a free-standing (100) film of 6 cation layers cut from rutile (P42/mnm) TiO2, 2×2 cell, with 3 NH3 taken up on each face per 54 Å² cell by r²SCAN+rVV10 (remark: not checked against measurements; these methods wrongly put other TiO2 phases below rutile) → relative energy (bulk P42/mnm rutile plus free NH3 at 0 K taken as zero) 34.9 meV per cation